{"compound": "rhombohedral Hg3SSe3Zn", "space_group": "R3m", "method": "PBE", "bulk modulus [GPa]": 47}